DFT results

r²SCAN+rVV10 gives one He atom in amorphous Si$_{40}$O$_{70}$ (SiOₓ, x = 1.75) (at one cell's bottleneck, in a ring of 10 Si and 9 O atoms, centred 2.19 Å from the nearest atom of the undisturbed glass, closest contact He to O 2.36 Å, at the transition state) (remark: the glass is a bond-switching model) a Bader charge of He of -0.02 e, a largest displacement of an atom of the glass of 0.22 Å and a strain energy of the glass of 0.06 eV.
r²SCAN+rVV10 predicts that one He atom in Si$_{52}$N$_{56}$H$_{16}$ model of Si-rich a-SiN:H with 13% hydrogen content (at one cell's bottleneck, in a ring of 5 Si and 5 N atoms, centred 1.08 Å from the nearest atom of the undisturbed glass, closest contact He to H 1.72 Å, at the transition state) (remark: the glass is a bond-switching model) has a Bader charge of He of -0.06 e, a largest displacement of an atom of the glass of 0.66 Å and a strain energy of the glass of 0.52 eV.
r²SCAN predicts that interstitial He in VSi2 in P6222 (most stable site, He next to 1 V and 2 Si) has a Bader charge of He of -0.19 e and a Bader volume of He of 3.7 Å³.
r²SCAN gives interstitial He (He$_\text{i}$) diffusion in tetragonal titanium monoaluminide in No. 123 (highest saddle point along the three-dimensional migration path, He adjacent to 1 Ti and 2 Al) (remark: run without spin, though r2SCAN would give the crystal moments) a Bader charge of He of -0.22 e and a Bader volume of He of 4.6 Å³.
r²SCAN predicts that an interstitial He atom in tetragonal Ru$_{2}$Al$_{3}$ in No. 139 (additional low-energy He_i geometry, neighbours Al ×1 and Ru ×1, nearest pristine-lattice Al site at 1.14 Å) has a Bader charge of He of -0.20 e and a Bader volume of He of 4.5 Å³.
r²SCAN+rVV10 gives one He atom in amorphous phase of GeO$_{2}$ (at one cell's bottleneck, in a ring of 7 Ge and 7 O atoms, centred 2.27 Å from the nearest atom of the undisturbed glass, closest contact He to O 2.55 Å, at the transition state) (remark: a learned potential made the glass) a Bader charge of He of -0.02 e, a largest displacement of an atom of the glass of 0.33 Å and a strain energy of the glass of 0.05 eV.
r²SCAN+rVV10 gives one He atom in BSG (Si$_{30}$B$_{8}$O$_{72}$, B:Si = 4:15) (energetically preferred site in one glass model, centered 3.21 Å from the nearest atom of the unperturbed network, closest approach He–O at 3.21 Å, guest at rest) (remark: the glass is a bond-switching model) a Bader charge of He of 0.00 e, a largest displacement of an atom of the glass of 0.01 Å and a strain energy of the glass of 0.00 eV.
r²SCAN predicts that the V_Mo–He complex in cubic Mo$_{3}$Al in No. 223 (helium with 10 Mo and 4 Al in its coordination shell) has a Bader charge of He of -0.12 e and a Bader volume of He of 5.4 Å³.